Computed values

compound  space group  functional  modulus of elasticity in shear [GPa]  tensile modulus [GPa]  Poisson's ratio ν  ρ [g/cm^3]  bulk modulus B [GPa]  universal elastic anisotropy (AU)  expt.
ZnGeF6  R-3  r2SCAN meta-GGA  34.9  79.0  0.13  4.44  30.9  2.5  -
Ni5P4  P63mc  r2SCAN meta-GGA  86.5  225  0.30  6.46  186  0.09  -
YPtB4  I4/mmm, #139  r2SCAN meta-GGA  128  318  0.24  8.17  207  0.39  -
CrSi2-type niobium digermanide  -  r2SCAN meta-GGA  116  278  0.20  8.15  153  0.09  density = 8.295 g/cm³ (CrSi2 type, X-ray density)
Ti2TaRh3  P4/mmm, #123  r2SCAN meta-GGA  68.2  186  0.36  10.8  224  0.47  -
BiNiSc2O6  R3  r2SCAN+U  65.2  172  0.32  6.18  157  0.11  -
Pd6AuSn  P4/mmm  r2SCAN meta-GGA  40.6  113  0.39  12.6  171  1.8  -
Hf2RhGa3  P6_3/mmc, #194  r2SCAN meta-GGA  61.8  162  0.31  11  144  0.77  -
Ta2AuAl3  P63/mmc  r2SCAN meta-GGA  112  277  0.24  11.2  178  0.03  -
MnVSe4  C2/m, #12  r2SCAN+rVV10  22.4  56.9  0.27  5.64  35.9  2.0  -
Sc6CO2N2  C2/m  r2SCAN meta-GGA  117  282  0.21  4.08  161  0.07  -
Sr6Sn2ON  Fm-3m, #225  r2SCAN+rVV10  32.8  80.6  0.23  4.79  49.3  0.21  -
CsC10  Im-3, #204  r2SCAN meta-GGA  15.7  40.1  0.28  3.02  30.3  0.06  density = 3.08 g/cm³ (bcc, powder, X-ray Rietveld refinement)
NiAu6Zn  P4/mmm, #123  r2SCAN meta-GGA  26.9  76.2  0.42  16.7  155  0.64  -
SrAgF4  I4/mcm  r2SCAN meta-GGA  26.7  70.8  0.32  4.89  66.7  0.11  -
ekanite (Ca2ThSi8O20)  -  r2SCAN meta-GGA  52.6  139  0.32  3.38  127  0.09  density = 3.36 g/cm³ (ekanite, single crystal, calculated from X-ray cell)
SrPdAgGe2  I-4m2, #119  r2SCAN meta-GGA  35.2  92.1  0.31  7.22  80.4  0.36  -
La2Pd4Ga3Si  P-4m2, #115  r2SCAN meta-GGA  23.6  66.1  0.40  8.08  111  3.0  -
ordered Sr0.5Ca0.5Te  P6_3/mmc, #194  r2SCAN+rVV10  22.8  57.2  0.25  4.60  38.2  0.07  -
Ba2YCr3O7  Pmmm, #47  r2SCAN+U  86.7  216  0.25  5.99  139  0.32  -
Y2Rh5Ga2Bi  P4/mbm, #127  r2SCAN meta-GGA  60.5  159  0.32  9.89  145  0.10  -
TlCdClF2  P4mm  r2SCAN+rVV10  14.2  38.8  0.37  6.27  47.5  2.7  -
ZrFeAl4  Pmma, #51  r2SCAN meta-GGA  71.8  178  0.24  4.46  113  0.39  -
TiBr2F  Immm, #71  r2SCAN+U+rVV10  20.7  50.7  0.22  4.06  21.4  4.8  -
Sr3Cr2MoO9  P-3m1, #164  r2SCAN+U  109  270  0.24  5.66  170  0.01  -
K2ZrSi3O9·H2O  P212121  r2SCAN meta-GGA  35.1  84.4  0.20  2.80  45.7  0.40  density = 2.79 g/cm³ (umbite, single crystal)
V6Mo5Fe  Immm, #71  r2SCAN meta-GGA  81.9  218  0.33  8.33  215  0.76  -
MgTiV(PO4)3  Cc, #9  r2SCAN+U  60.1  157  0.31  3.13  136  0.14  -
IrP2 (iridium diphosphide)  P2_1/c, #14  r2SCAN meta-GGA  144  351  0.22  9.22  207  0.40  density = 9.32 g/cm³ (300 K)
Sr2VO3(PO4)  Cm, #8  r2SCAN meta-GGA  22.4  60.9  0.36  3.58  68.8  10  -
C12H16Br2CuN4O2  P-1, #2  r2SCAN+rVV10  6.0  15.6  0.30  2.11  12.5  1.4  -
AgCuSn2Te4  Fmm2  r2SCAN+rVV10  11.8  31.1  0.32  6.17  17.5  6.2  -